DFT results

At the r2SCAN-D4//rev-vdW-DF2 level, solid Ti2(C4H10Se2)Cl8 (C4H10Se2 has SMILES CC[Se][Se]CC) (molecular crystal, space group P3121, 3 formula units per primitive cell) (remark: the same calculation in rev-vdW-DF2 missed its lab check on differences between like compounds; melting and decomposition are ignored; this method overstates metal-organics' vapor pressures, on average over tenfold) shows a log10 of the vapor pressure in Pa (25 °C) of -3.6, a log10 of the vapor pressure in Pa (175 °C) of 3.0, a log10 of the vapor pressure in Pa (225 °C) of 4.3, a log10 of the vapor pressure in Pa (275 °C) of 5.4 and a sublimation temperature at a vapor pressure of 1 Torr of 419 K.

According to rev-vdW-DF2, solid Ti(C4H9Se)2(C5H5)2 (C4H9Se has SMILES CC(C)(C)[Se-]) (molecular crystal, C2/c, Z = 2 (primitive cell), ordered model of the disordered structure) (remark: this method missed its lab check on differences between like compounds; melting and decomposition are ignored; this method overstates metal-organics' vapor pressures, on average over tenfold; this functional's sublimation energies depend on the pseudopotentials) has a log10 of the vapor pressure in Pa (25 °C) of -7.2, a log10 of the vapor pressure in Pa (200 °C) of 1.0, a log10 of the vapor pressure in Pa (250 °C) of 2.4, a log10 of the vapor pressure in Pa (300 °C) of 3.4 and a sublimation temperature at a vapor pressure of 1 Torr of 514 K.

At the PBE0-D4//rev-vdW-DF2 level, solid Hf(C5H5)2(CH3Se)2 (CH3Se has SMILES C[Se-]) (crystallizing as discrete molecules in P41212, with Z = 4 for the primitive cell) (remark: the same calculation in rev-vdW-DF2 missed its lab check on differences between like compounds; melting and decomposition are ignored; this method overstates metal-organics' vapor pressures, on average over tenfold) shows a log10 of the vapor pressure in Pa (25 °C) of -3.6, a log10 of the vapor pressure in Pa (150 °C) of 2.1, a log10 of the vapor pressure in Pa (200 °C) of 3.5, a log10 of the vapor pressure in Pa (250 °C) of 4.7 and a sublimation temperature at a vapor pressure of 1 Torr of 424 K.

According to rev-vdW-DF2, solid Sn(C10H18P2) (C10H18P2 has SMILES CC(C)(C)C1=PC(C(C)(C)C)=P1) (molecular crystal, SG C2/c, 2 f.u./primitive cell) (remark: this method missed its lab check on differences between like compounds; melting and decomposition are ignored; this method overstates metal-organics' vapor pressures, on average over tenfold; this functional's sublimation energies depend on the pseudopotentials) has a log10 of the vapor pressure in Pa (25 °C) of -2.4, a log10 of the vapor pressure in Pa (75 °C) of 0.2, a log10 of the vapor pressure in Pa (125 °C) of 2.1, a log10 of the vapor pressure in Pa (175 °C) of 3.6 and a sublimation temperature at a vapor pressure of 1 Torr of 399 K.

According to r2SCAN+rVV10//rev-vdW-DF2, solid Zn(tBu)2 (molecular solid, space group: Pnma, formula units per primitive cell: 4) (remark: the same calculation in rev-vdW-DF2 missed its lab check on differences between like compounds; melting and decomposition are ignored; a very soft mode may overstate the entropy and pressure) has a log10 of the vapor pressure in Pa (-25 °C) of -1.2, a log10 of the vapor pressure in Pa (25 °C) of 1.6, a log10 of the vapor pressure in Pa (75 °C) of 3.5 and a sublimation temperature at a vapor pressure of 1 Torr of 311 K.

According to r2SCAN+rVV10//rev-vdW-DF2, solid Cu(C15H21N2)2 (C15H21N2 has SMILES CN=C(C=C(C)[N-]CC(C)C)c1ccccc1) (molecular crystal, space group C2/c, 2 formula units per primitive cell) (remark: the same calculation in rev-vdW-DF2 missed its lab check on differences between like compounds; melting and decomposition are ignored) has a log10 of the vapor pressure in Pa (25 °C) of -9.9, a log10 of the vapor pressure in Pa (150 °C) of -0.7, a log10 of the vapor pressure in Pa (200 °C) of 1.7, a log10 of the vapor pressure in Pa (250 °C) of 3.5 and a sublimation temperature at a vapor pressure of 1 Torr of 485 K.

At the PBE0-D4//rev-vdW-DF2 level, GeF4 as a crystalline solid (molecular solid, space group: I-43m, formula units per primitive cell: 1) (remark: the same calculation in rev-vdW-DF2 missed its lab check on differences between like compounds; melting and decomposition are ignored) shows a log10 of the vapor pressure in Pa (-175 °C) of -10.0, a log10 of the vapor pressure in Pa (-125 °C) of -2.1, a log10 of the vapor pressure in Pa (-75 °C) of 1.8, a log10 of the vapor pressure in Pa (25 °C) of 5.5 and a sublimation temperature at a vapor pressure of 1 Torr of 205 K.

At the rev-vdW-DF2 level, solid Ga(C4H10NO)(Me)2 (C4H10NO has SMILES CNCCC[O-]) (crystallizing as discrete molecules in P21, with Z = 2 for the primitive cell) (remark: this method missed its lab check on differences between like compounds; melting and decomposition are ignored; this method overstates metal-organics' vapor pressures, on average over tenfold; this functional's sublimation energies depend on the pseudopotentials) shows a log10 of the vapor pressure in Pa (25 °C) of -3.5, a log10 of the vapor pressure in Pa (100 °C) of 0.5, a log10 of the vapor pressure in Pa (150 °C) of 2.3, a log10 of the vapor pressure in Pa (200 °C) of 3.8 and a sublimation temperature at a vapor pressure of 1 Torr of 417 K.

At the r2SCAN-D4//rev-vdW-DF2 level, solid Zr2(acac)2(OiPr)6 (molecular solid, space group: P-1, formula units per primitive cell: 1) (remark: the same calculation in rev-vdW-DF2 missed its lab check on differences between like compounds; melting and decomposition are ignored; this method overstates metal-organics' vapor pressures, on average over tenfold; the volume may be wrong, to judge by measurements) shows a log10 of the vapor pressure in Pa (25 °C) of -2.0, a log10 of the vapor pressure in Pa (100 °C) of 3.0, a log10 of the vapor pressure in Pa (150 °C) of 5.3, a log10 of the vapor pressure in Pa (200 °C) of 7.1 and a sublimation temperature at a vapor pressure of 1 Torr of 358 K.

According to PBE0-D4//rev-vdW-DF2, solid Zn(Et)2 (molecular crystal, space group I41md, 2 formula units per primitive cell) (remark: the same calculation in rev-vdW-DF2 missed its lab check on differences between like compounds; melting and decomposition are ignored; this method overstates metal-organics' vapor pressures, on average over tenfold) has a log10 of the vapor pressure in Pa (-75 °C) of -0.5, a log10 of the vapor pressure in Pa (-25 °C) of 2.7, a log10 of the vapor pressure in Pa (25 °C) of 4.8 and a sublimation temperature at a vapor pressure of 1 Torr of 237 K.

According to r2SCAN-D4//rev-vdW-DF2, Pt(CH3COCHCOCH3)2 in solid form (molecular solid, space group: P-1, formula units per primitive cell: 1) (remark: the same calculation in rev-vdW-DF2 missed its lab check on differences between like compounds; melting and decomposition are ignored; this method overstates metal-organics' vapor pressures, on average over tenfold) has a log10 of the vapor pressure in Pa (25 °C) of -4.2, a log10 of the vapor pressure in Pa (125 °C) of 1.0, a log10 of the vapor pressure in Pa (175 °C) of 2.7, a log10 of the vapor pressure in Pa (225 °C) of 4.1 and a sublimation temperature at a vapor pressure of 1 Torr of 430 K.

According to r2SCAN+rVV10//rev-vdW-DF2, solid C8H18Si2 (SMILES C[Si](C)(C)C#C[Si](C)(C)C) (molecular crystal, SG P21/c, 2 f.u./primitive cell) (remark: the same calculation in rev-vdW-DF2 missed its lab check on differences between like compounds; melting and decomposition are ignored; a very soft mode may overstate the entropy and pressure) has a log10 of the vapor pressure in Pa (-25 °C) of 0.6, a log10 of the vapor pressure in Pa (25 °C) of 3.2, a log10 of the vapor pressure in Pa (75 °C) of 5.0 and a sublimation temperature at a vapor pressure of 1 Torr of 275 K.